Task: estimate the r²SCAN+rVV10 result for (Ca, Sn) co-doped layered hexagonal AlN with 16.7% Ca and 16.7% Sn on the cation sites, layers held flat (stress-free, one quasi-random Al32Ca8Sn8N48 cell) (remark: not checked against measurements).
Answer: energy relative to the wurtzite phase 246.3 meV per formula unit

Task: estimate the GGA-PBEsol result for Sc-doped rocksalt Zn0.67Mg0.33O with Sc on 4.17% of cation sites and charge-compensating cation vacancies on 2.08% (stress-free, one quasi-random Zn29Mg16Sc2O48 cell) (remark: the same calculation in r2SCAN+rVV10 missed its lab check).
Answer: energy relative to the wurtzite phase 25.6 meV per formula unit

Q: What does r²SCAN+rVV10 give for rock salt-type AlN:Li,Ta (12.5% Li, 12.5% Ta, relative to all cations) (stress-free, one quasi-random Al36Li6Ta6N48 cell) (remark: this method missed its lab check)?
A: The energy relative to the wurtzite phase is 4.6 meV per formula unit.

Q: What does r²SCAN+rVV10 give for rock salt AlN with Ca on 12.5% of the cation sites and compensating vacancies on 4.17% of the N sites (stress-free, one quasi-random Al42Ca6N46 cell) (remark: this method missed its lab check)?
A: The energy relative to the wurtzite phase is 295.9 meV per formula unit.

Q: What does r²SCAN give for layered hexagonal (held flat) AlN with Mg on 12.5% of the cation sites and Hf on 12.5% of the cation sites, with the dopants filling whole columns along c (stress-free, Al36Mg6Hf6N48 cell) (remark: not checked against measurements)?
A: The energy relative to the wurtzite phase is 153.5 meV per formula unit.

Q: What does DFT-LDA give for planar-constrained layered-hexagonal Al0.67Sc0.33N:P (P on 4.17% of anion sites) (stress-free, one quasi-random Al32Sc16P2N46 cell) (remark: not checked against measurements)?
A: The energy relative to the wurtzite phase is 99.7 meV per formula unit.

Task: estimate the r²SCAN result for Si/C co-substituted zinc-blende Al0.75Sc0.25N with cation-site Si and anion-site C fractions of 4.17% and 4.17% respectively (stress-free, one quasi-random Al34Sc12Si2C2N46 cell) (remark: not checked against measurements).
Answer: energy relative to the wurtzite phase 94.0 meV per formula unit

Q: What does DFT-LDA give for cubic zinc-blende GaN with 25% of the cations substituted by Nd (stress-free, one quasi-random Ga36Nd12N48 cell) (remark: not checked against measurements)?
A: The energy relative to the wurtzite phase is 69.4 meV per formula unit.

Q: What does GGA-PBEsol give for the planar-constrained layered hexagonal phase of Al0.67Sc0.33N with 2.08% of the cations replaced by Si and 2.08% of the anions by C (stress-free, one quasi-random Al31Sc16SiCN47 cell) (remark: not checked against measurements)?
A: The energy relative to the wurtzite phase is 55.0 meV per formula unit.

Q: What does r²SCAN+rVV10 give for zinc blende AlN co-doped with 4.17% Li and 8.33% Si on the cation sites (stress-free, one quasi-random Al42Si4Li2N48 cell) (remark: not checked against measurements)?
A: The energy relative to the wurtzite phase is 75.7 meV per formula unit.

Q: What does DFT-LDA give for rock-salt ZnS doped with 25 at.% Ca (cation basis) (stress-free, one quasi-random Zn36Ca12S48 cell) (remark: the same calculation in r2SCAN+rVV10 missed its lab check)?
A: The energy relative to the wurtzite phase is 222.4 meV per formula unit.

Q: What does r²SCAN give for (Li, P) co-doped layered hexagonal GaN with 12.5% Li and 12.5% P on the cation sites, layers held flat (stress-free, one quasi-random Ga36Li6P6N48 cell) (remark: not checked against measurements)?
A: The energy relative to the wurtzite phase is 361.4 meV per formula unit.